Calculated properties

EAM (force field) predicts that Cu2Ag2Co3 in R3m, rhombohedral has a bulk modulus of 136 GPa. MS-PBEl gives the (11-20) face of BiMgBaH in P3m1, trigonal (4.8 Å thick) an ionization potential of 3.60 eV. HSE06+D3 predicts that a sheet of LaBrI2 in Cmcm (1 layer) has a mean distance to the nearest neighbour of 3.127 Å, a height between the outermost atoms of 4.212 Å, a lattice constant a of 4.348 Å and a lattice constant b of 9.954 Å. r²SCAN+SOC predicts that ThIrBi in F-43m has a volume of 26.5 Å³/atom. DFT (r2SCAN) predicts that Sn6Ni4Y in I-42m, tetragonal has a density of 8.054 g/cm³, a mean distance to the nearest neighbour of 2.585 Å, a lattice constant a of 6.765 Å, a lattice constant c of 9.334 Å and a mean distance from Ni to its 8 nearest neighbours of 2.641 Å. DFT (r2SCAN) gives the (010) face of Cu5Ag in Cmmm, orthorhombic (21.9 Å thick) a work function of 4.42 eV. PET-OMat-S+D3(BJ) (machine-learned potential) predicts that Mg3Cd2BeS3Te3 in Cm has a transverse speed of sound in a polycrystal of 1.872 km/s and an elastic Debye temperature of 211.6 K. SevenNet-0 (machine-learned potential) gives MgBa2F6 in P-3m1, trigonal a lowest optical phonon at the zone centre (negative if imaginary) of -52.42 cm⁻¹. PET-OMat-S (machine-learned potential) gives Ga4PtIrSr2 in Pm, monoclinic a volume of 22.0 Å³/atom. DFT (PBEsol) gives neutral H in an interstitial position in ReVW2S8 in Imm2, orthorhombic (24-atom host supercell, chemical potentials taken from the elemental phases) (remark: doubtful: it includes the strain energy of another functional's geometry) a formation energy of 1.25 eV. PET-OMat-S (machine-learned potential) gives the (110) face of Ni4CoFe in Pmm2, orthorhombic (8.0 Å thick) a surface energy of 2.06 J/m2. PET-OMat-S (machine-learned potential) predicts that a P substitutional on N in ULi2N2 in P-3m1, trigonal (on 1 of 18 sublattice sites) has a substitution energy of 1.70 eV. hybrid DFT (HSE06) predicts that a neutral Zn-on-Au antisite defect in ZnAuRbS2 in Cmme, orthorhombic (calculated in a cell of 30 atoms) has a computed widest gap near the Fermi level of 2.223 eV and a computed gap between filled and empty levels of 0.000 eV. mBEEF predicts that Ta5Mo4 in I4/mmm has a density of states within about 0.2 eV of the Fermi level of 0.676 states/eV per atom. DFT (r2SCAN) gives TaSr6O8 in Fm-3m, cubic a lattice constant a of 10.18 Å. DFT (r2SCAN) gives a Ge substitutional on As in Zn2Si2P3As in C2, monoclinic (on 1 of 4 sublattice sites) a net spin moment of the cell of 0.996 μB and a largest spin moment on one atom of 0.248 μB.